DFT results

| Formula | Space group | Method | Volumetric mass density [g/cm3] | Energy above the convex hull of competing phases [meV/atom] | Cohesive energy of the solid [eV atom⁻¹] |
|---|---|---|---|---|---|
| Zr3O4S2 | #139 | r²SCAN | 5.77 | 38 | 6.89 |